{"compound": "bare Ru(0001) surface", "system": "one impact of a neutral 25 eV Ar atom, launched straight down at a 0 K slab, toward a spot 0.1 Å from the middle of the widest space between top atoms, on a line 1.46 Å from one top Ru and 1.58 Å from a second, depths counted down from the highest host atom, negative values lying above it", "method": "r2SCAN molecular dynamics", "remark": "one trajectory, not a mean", "E_kin,slab(t = 35.8 fs) [eV]": 4.25, "E_kin,slab(t = 66.7 fs) [eV]": 8.22, "E_kin,slab(t = 86.5 fs) [eV]": 9.72, "E_kin,slab(t = 103.6 fs) [eV]": 6.57, "E_kin,slab(t = 120.1 fs) [eV]": 4.47, "E_kin,slab(t = 136.4 fs) [eV]": 5.63}
{"compound": "clean Si(100)-p(2×2) with buckled dimers", "system": "one impact of a neutral 50 eV Ar atom, incident at 75° from the normal, on a line that passes 0.90 Å from Si at the top and 1.96 Å from Si 0.7 Å below the top, slab at 0 K, depths below the host's highest atom, negative above it", "method": "r2SCAN molecular dynamics", "remark": "one trajectory, not a mean", "E_kin,slab(t = 26 fs) [eV]": 0.09, "E_kin,slab(t = 30.2 fs) [eV]": 0.08, "E_kin,slab(t = 51.2 fs) [eV]": 0.12, "E_kin,slab(t = 61.8 fs) [eV]": 3.04, "E_kin,slab(t = 69.6 fs) [eV]": 8.27, "E_kin,slab(t = 88.8 fs) [eV]": 8.38}
{"compound": "(0001) surface of graphite", "system": "one impact of a neutral 56 eV Ar atom, launched straight down at a 0 K slab, toward a spot 0.1 Å from the middle of the widest space between top atoms, on a line 1.32 Å from one top C and 1.36 Å from a second, depths counted down from the highest host atom, negative values lying above it", "method": "r2SCAN molecular dynamics", "remark": "the total energy wasn't well conserved; one trajectory, not a mean", "E_kin,slab(t = 37.3 fs) [eV]": 17.54, "E_kin,slab(t = 78.1 fs) [eV]": 19.82, "E_kin,slab(t = 105.5 fs) [eV]": 16.15, "E_kin,slab(t = 116.1 fs) [eV]": 22.32, "E_kin,slab(t = 127 fs) [eV]": 21.36, "E_kin,slab(t = 148.8 fs) [eV]": 25.33}
{"compound": "bare W(100) surface", "system": "one impact of a neutral 8 eV He atom, incidence along the surface normal, impact parameters of 1.46 Å and 1.59 Å with respect to two first-layer W atoms, surface temperature 0 K, depth counted downward from the top host atom", "method": "r2SCAN molecular dynamics", "remark": "one trajectory, not a mean", "E_kin,slab(t = 24.5 fs) [eV]": 0.32, "E_kin,slab(t = 28 fs) [eV]": 0.50, "E_kin,slab(t = 37.1 fs) [eV]": 0.60, "E_kin,slab(t = 44.4 fs) [eV]": 0.51, "E_kin,slab(t = 47.9 fs) [eV]": 0.45, "E_kin,slab(t = 54.9 fs) [eV]": 0.35}
{"compound": "restructured model of amorphous Si3N4 containing NH2 and NH", "system": "one impact of a neutral 5 eV H atom, θ = 0° from the surface normal, impact parameter b = 1.12 Å (N, depth 4.2 Å) and 0.41 Å (Si, depth 5.2 Å), T_slab = 0 K, depth = 0 at the topmost host atom, negative above", "method": "r2SCAN molecular dynamics", "remark": "the total energy wasn't well conserved; one trajectory, not a mean; a learned potential made the glass", "E_kin,slab(t = 12.5 fs) [eV]": 0.01, "E_kin,slab(t = 14.6 fs) [eV]": 0.02, "E_kin,slab(t = 18.1 fs) [eV]": 0.22, "E_kin,slab(t = 23.1 fs) [eV]": 0.40, "E_kin,slab(t = 34.5 fs) [eV]": 0.33, "E_kin,slab(t = 46.3 fs) [eV]": 0.32}
{"compound": "bare Pt(111)", "system": "one impact of a neutral 4 eV Xe atom, incident at 45° from the normal, on a line that passes 1.40 Å from Pt at the top and 1.12 Å from Pt at the top, slab at 0 K, depths below the host's highest atom, negative above it", "method": "r2SCAN molecular dynamics", "remark": "one trajectory, not a mean", "E_kin,slab(t = 466.8 fs) [eV]": 0.46, "E_kin,slab(t = 508.8 fs) [eV]": 0.48}
{"compound": "rearranged form of amorphous SiO2 with F", "system": "one impact of a neutral 35 eV Ar atom, θ = 0° from the surface normal, impact parameter b = 0.56 Å (F, depth 1.4 Å) and 0.92 Å (Si, depth 2.3 Å), T_slab = 0 K, depth = 0 at the topmost host atom, negative above", "method": "r2SCAN molecular dynamics", "remark": "the total energy wasn't well conserved; one trajectory, not a mean; a learned potential made the glass", "E_kin,slab(t = 1 fs) [eV]": 0.00, "E_kin,slab(t = 6 fs) [eV]": 0.00, "E_kin,slab(t = 11 fs) [eV]": 0.05, "E_kin,slab(t = 16.5 fs) [eV]": 3.06, "E_kin,slab(t = 17.8 fs) [eV]": 5.65, "E_kin,slab(t = 24.5 fs) [eV]": 20.75}
{"compound": "clean m-HfO2(-111)", "system": "one impact of a neutral 35 eV Ar atom, incident along the normal, aimed at a point 0.1 Å from the highest atom, which is O, on a line that passes 0.10 Å from O at the top and 1.82 Å from Hf 0.9 Å below the top, slab at 0 K, depths below the host's highest atom, negative above it", "method": "r2SCAN molecular dynamics", "remark": "one trajectory, not a mean", "E_kin,slab(t = 1 fs) [eV]": 0.00, "E_kin,slab(t = 6 fs) [eV]": 0.00, "E_kin,slab(t = 11 fs) [eV]": 0.05, "E_kin,slab(t = 16.5 fs) [eV]": 2.17, "E_kin,slab(t = 20.5 fs) [eV]": 8.87, "E_kin,slab(t = 26.1 fs) [eV]": 13.85}